Within r²SCAN, VTiF₆ (Fm3̄m, #225) is found to have a density of 3.00 g/cm³, an energy above competing phases of -43 meV/atom and a cohesive energy of 5.34 eV/atom.

TbMg7 (R-3m) was studied in GGA-PBE, where its volume equals 23.8 Å³ per atom.

Within r²SCAN, Fe₄Y₂Sr₂O₁₁ (Pm, #6) is found to have a net magnetic moment of 0.00 μB per atom.

Within r²SCAN+U, Cr₂K₂O₅ (C2/m, #12) is found to have a density of 3.33 g/cm³ and an energy above competing phases of 122 meV/atom.

Fe₂CaF₆ (C2/m, #12) was studied in r²SCAN+U, where its formation energy equals -3.06 eV per atom.

W5IrC4 (R-3m) was studied in r²SCAN, where its net magnetic moment equals 0.00 μB per atom.

Within r²SCAN+rVV10, PdNa₂K₂H₄ (I4mm, #107) is found to have a density of 2.46 g/cm³, an energy above competing phases of 40 meV/atom and a cohesive energy of 2.26 eV/atom.

Pb₃SiO₅ (R3, #146) was studied in r²SCAN+rVV10, where its calculated band gap equals 2.16 eV.

Mg₁₀Ba₃Cs₄P₁₀ (I4/mmm, #139) was studied in r²SCAN, where its formation energy equals -0.95 eV per atom.

Within HSE, Cu(OH)F (copper hydroxyfluoride) (P2₁2₁2₁, #19) is found to have a calculated least direct gap of 4.23 eV.

MnKO₂ (I4̄2d, #122) was studied in GGA-PBE, where its largest atomic moment equals 2.84 μB, its magnetisation equals 0.00 T, its size of the spin polarisation at Fermi level equals 0.0 % and its lead of parallel spins over the best other order equals -81 meV per magnetic atom.

HgBiRbF₆ (P6̄, #174) was studied in HSE, where its calculated least direct gap equals 4.94 eV.

Rh₃CeB₂ (P6/mmm, #191) was studied in r²SCAN, where its shear modulus equals 106 GPa and its Young's modulus equals 275 GPa.

GaPt₃ (P4/mbm, #127) was studied in r²SCAN, where its net magnetic moment equals 0.00 μB per atom.

Within r²SCAN, ReVTa₂ (Fm3̄m, #225) (spin polarization neglected) is found to have a bulk modulus of 249 GPa.

Within r²SCAN, AlOs₂Sc₃ (P4/mmm, #123) is found to have a bulk modulus of 130 GPa.

CrVO5 (P4/n) was studied in r²SCAN+U+rVV10, where its calculated least direct gap equals 2.03 eV.

Within r²SCAN, RhPaP (P3̄m1, #164) is found to have a calculated band gap of 0.00 eV.

Rh2Tl3 (I4/mcm) was studied in r²SCAN, where its net magnetic moment equals 0.00 μB per atom.

Within r²SCAN, phenakite-type AlLiGeO₄ is found to have a density of 3.38 g/cm³, an energy above competing phases of -18 meV/atom and a cohesive energy of 5.43 eV/atom.

Cr₂AgLiO₄ (P3̄m1, #164) was studied in r²SCAN+U, where its volume equals 10.3 Å³ per atom.

TcTiO₄ (C2/m, #12) was studied in r²SCAN+U, where its formation energy equals -2.52 eV per atom.

Within r²SCAN, In₃Ni₄MnLi₂ (R3m, #160) is found to have a volume of 14.2 Å³ per atom.

V₂Nb (Fd3̄m, #227) was studied in r²SCAN, where its density equals 7.15 g/cm³, its energy above competing phases equals 14 meV/atom, its cohesive energy equals 5.31 eV/atom and its states at Fermi level equals 1.80 per eV per atom.